Simulation summary

Co2CuAl [Fmmm, orthorhombic]; DFT-LDA; density of states within about 0.4 eV of the Fermi level 1.343 states/eV per atom; spin polarisation near the Fermi level -62.50 %; largest spin moment on one atom 0.916 μB
BeZnTe2 [P3m1, trigonal]; DFT (PBEsol); bulk modulus 54 GPa
GaAl2P2Sb [I-4m2, tetragonal], under 3 GPa pressure; DFT (PBEsol); lowest optical phonon at the zone centre (negative if imaginary) 65.09 cm⁻¹; mean lattice thermal conductivity at 300 K 21.02 W/(m K); lattice thermal conductivity across the c axis at 300 K 24.65 W/(m K); mean lattice thermal conductivity at 300 K with a single isotope of each element 21.48 W/(m K)
PtCu2 [P-3m1, trigonal]; PBEsol+SOC; density of states within about 0.2 eV of the Fermi level 0.365 states/eV per atom; mean Fermi velocity 7.688 10⁵ m/s